First-principles data

According to r²SCAN+rVV10, the reaction O-[C3H9Si]* + AlEt3 → O-AlEt2* + [C3H9Si]Et (AlEt3 = triethylaluminium) at a full inhibitor layer of (dimethylamino)trimethylsilane (bound by SiMe3(NMe2) + H* → SiC3H9* + C2H7N; 0.7 per nm²) on methylated a-SiO2 (SiOCH model) with 2.8 Si-CH3 and 1.4 OH per nm² (1.45 nm² cell) (remark: one patch of a glass that a learned potential made; the slab may have a lower form) has a Bader charge of the reacting O atom at the transition state of -1.73 e, a Bader charge of the reacting Si atom at the transition state of 2.87 e, a Bader charge of the reacting Al atom at the transition state of 2.41 e and a Bader charge of the reacting C atom at the transition state of -0.69 e.